Relaxed structures from a DFT study of these cases:
- tricarbonyl(trimethylenemethane)ruthenium adsorbed on Mo(110), with half a layer of O in threefold hollows (2×1)
- the reaction Ru(tmm)(CO)3 → Ru(CO)3* + tmm* (Ru(tmm)(CO)3 = tricarbonyl(trimethylenemethane)ruthenium) on Mo(110), with half a layer of O in threefold hollows (2×1)
- the reaction Ru(tmm)(CO)3 → Ru(tmm)(CO)2* + CO* (Ru(tmm)(CO)3 = tricarbonyl(trimethylenemethane)ruthenium) on Mo(110), with half a layer of O in threefold hollows (2×1)
- the reaction Ru(tmm)(CO)3 → RuC6H6O2* + CO* (Ru(tmm)(CO)3 = tricarbonyl(trimethylenemethane)ruthenium) on Mo(110), with half a layer of O in threefold hollows (2×1)
- the reaction Ru(tmm)(CO)3 → C7H5O3Ru* + H* (by C-H scission, on the surface's metal atoms; Ru(tmm)(CO)3 = tricarbonyl(trimethylenemethane)ruthenium) on Mo(110), with half a layer of O in threefold hollows (2×1)

They can include metastable forms and reference structures, such as a clean host or a free molecule. Learned potentials proposed many of the starting structures, and made any amorphous part.

A slab (C7H6Mo64O11Ru), relaxed in r2SCAN+rVV10 with the first 32 atoms held:
89
Lattice="10.8912 0 0 -3.6304 10.2683 0 0 0 27.5" pbc="T T F"
Mo 0.908 1.284 6
Mo 3.63 1.284 6
Mo 6.353 1.284 6
Mo 9.076 1.284 6
Mo 0 3.851 6
Mo 2.723 3.851 6
Mo 5.446 3.851 6
Mo 8.168 3.851 6
Mo -0.908 6.418 6
Mo 1.815 6.418 6
Mo 4.538 6.418 6
Mo 7.261 6.418 6
Mo -1.815 8.985 6
Mo 0.908 8.985 6
Mo 3.63 8.985 6
Mo 6.353 8.985 6
Mo 0 0 8.223
Mo 2.723 0 8.223
Mo 5.446 0 8.223
Mo 8.168 0 8.223
Mo -0.908 2.567 8.223
Mo 1.815 2.567 8.223
Mo 4.538 2.567 8.223
Mo 7.261 2.567 8.223
Mo -1.815 5.134 8.223
Mo 0.908 5.134 8.223
Mo 3.63 5.134 8.223
Mo 6.353 5.134 8.223
Mo -2.723 7.701 8.223
Mo 0 7.701 8.223
Mo 2.723 7.701 8.223
Mo 5.446 7.701 8.223
Mo 3.603 1.301 10.402
Mo 2.706 3.852 10.393
Mo 1.804 6.435 10.4
Mo -0.904 6.468 10.446
Mo 0.893 9.011 10.399
Mo 0.877 1.307 10.503
Mo 6.343 1.287 10.46
Mo 9.05 1.309 10.451
Mo -0.021 3.87 10.506
Mo 5.441 3.85 10.472
Mo 8.149 3.865 10.48
Mo 4.541 6.414 10.471
Mo 7.263 6.415 10.486
Mo -1.819 9.003 10.478
Mo 3.622 8.991 10.463
Mo 6.365 8.989 10.453
Mo 5.337 0.087 12.587
Mo 10.775 0.101 12.649
Mo 4.421 2.644 12.585
Mo 0.949 5.069 12.643
Mo 3.52 5.187 12.579
Mo 0.02 7.682 12.632
Mo 5.381 7.653 12.641
Mo 2.604 7.786 12.598
Mo 1.823 2.519 12.68
Mo 7.262 2.545 12.736
Mo 8.981 5.254 12.711
Mo -0.893 10.224 12.66
Mo 4.522 10.232 12.668
Mo 9.89 2.586 12.756
Mo 6.374 5.123 12.841
Mo 8.035 7.763 12.913
O 1.344 0.897 13.82
O 6.723 0.859 13.796
O 5.748 3.389 13.83
O -0.297 6.084 13.781
O 4.817 6.061 13.796
O 4.007 8.621 13.786
O 0.483 3.474 13.856
O -1.226 8.653 13.873
C 8.519 4.07 14.386
C 7.019 8.411 14.509
O 8.605 2.828 14.605
Ru 7.919 5.689 15.316
O 6.541 8.998 15.402
C 6.168 5.136 15.74
H -0.195 5.917 16.118
H -0.953 7.604 16.102
O 5.218 4.8 16.289
C -1.052 6.546 16.311
H 9.43 4.002 16.947
C 8.598 4.666 17.144
H 7.684 7.92 17.074
C -2.062 6.079 17.178
C 7.637 6.853 17.244
H 7.784 4.249 17.724
H 6.803 6.494 17.833
